DFT results

## Co2CuIn4 (space group C2/m)
PET-OMat-S (machine-learned potential) results
remark: doubtful: it relaxed to a cell whose proportions differ from the given one's by over 8%; without LO-TO splitting
top zone-centre optical mode: 208 1/cm

## C15 HfW2 (space group Fd-3m)
hybrid DFT (HSE06) results
remark: without LO-TO splitting
top zone-centre optical mode: 266 1/cm

## Pb2CdSnS4 (space group R-3m)
SevenNet-l3i5 (machine-learned potential) results
remark: without LO-TO splitting
top zone-centre optical mode: 251 1/cm

## intermetallic BaLa2Fe (space group R-3m)
PET-OMat-S (machine-learned potential) results
remark: without LO-TO splitting
top zone-centre optical mode: 118 1/cm

## intermetallic BaFe2Ga5 (space group Immm)
DFT (PBEsol) results
remark: without LO-TO splitting
top zone-centre optical mode: 316 1/cm

## intermetallic FeNi6Zn (space group P4/mmm)
MACE-MPA-0 (machine-learned potential) results
remark: without LO-TO splitting
top zone-centre optical mode: 266 1/cm

## intermetallic MnCo4Al5 (space group P4/mmm)
PET-OMat-S (machine-learned potential) results
remark: without LO-TO splitting
top zone-centre optical mode: 396 1/cm

## Pb2HgS2Te (space group Cm)
DFT (PBEsol) results
remark: without LO-TO splitting
top zone-centre optical mode: 247 1/cm

## C6H5IN2 (space group P-1)
PET-MAD-S 1.6+D3(BJ) (machine-learned potential) results
remark: without LO-TO splitting
top zone-centre optical mode: 3208 1/cm

## K4ThSe4 (space group C2/m)
SevenNet-l3i5+D3(BJ) (machine-learned potential) results
remark: without LO-TO splitting
top zone-centre optical mode: 165 1/cm

## intermetallic ZrPt5Cu2 (space group I4/mmm)
DFT (PBEsol) results
remark: without LO-TO splitting
top zone-centre optical mode: 223 1/cm

## LaOs2Zn2C (lanthanum osmium zinc carbide) (space group P4/mmm)
HSE12 results
remark: without LO-TO splitting
top zone-centre optical mode: 527 1/cm

## Y3InAlN5 (space group R3m)
PET-OMat-S (machine-learned potential) results
remark: without LO-TO splitting
top zone-centre optical mode: 599 1/cm

## Cs2TlCl5 (cesium thallium chloride) (space group I4mm)
PET-OMat-S (machine-learned potential) results
remark: without LO-TO splitting
top zone-centre optical mode: 261 1/cm

## Ca2GaSe4 (calcium gallium selenide) (space group P2_1/c), at the lattice parameters of Ba2GaSe4
DFT (PBEsol) results
remark: without LO-TO splitting
top zone-centre optical mode: 277 1/cm

## intermetallic Sr2Pd2Ag (space group P4/mbm)
PET-OMAD-S (machine-learned potential) results
remark: without LO-TO splitting
top zone-centre optical mode: 166 1/cm

## Mn2Nb2Cr3Ru (space group Pmmm)
MACE-MPA-0 (machine-learned potential) results
remark: without LO-TO splitting
top zone-centre optical mode: 276 1/cm

## Mg3WO6 (magnesium tungsten oxide) (space group R3)
DFT (PBEsol) results
remark: without LO-TO splitting
top zone-centre optical mode: 804 1/cm

## W5Mn3 (space group I4/mmm)
MACE-MPA-0 (machine-learned potential) results
remark: without LO-TO splitting
top zone-centre optical mode: 226 1/cm

## In3GaAl2P6 (space group C222)
SevenNet-l3i5 (machine-learned potential) results
remark: without LO-TO splitting
top zone-centre optical mode: 395 1/cm

## Pt8Cd (space group I4/mmm)
GFN1-xTB (tight binding) results
remark: without LO-TO splitting
top zone-centre optical mode: 133 1/cm

## PbSi8C (space group R3m)
DFT (PBEsol) results
remark: without LO-TO splitting
top zone-centre optical mode: 715 1/cm

## CaCdAs (calcium cadmium arsenide) (space group C2/m)
SevenNet-l3i5+D3(BJ) (machine-learned potential) results
remark: without LO-TO splitting
top zone-centre optical mode: 192 1/cm

## intermetallic RuNi2Cu2 (space group Imm2)
MACE-MPA-0 (machine-learned potential) results
remark: without LO-TO splitting
top zone-centre optical mode: 230 1/cm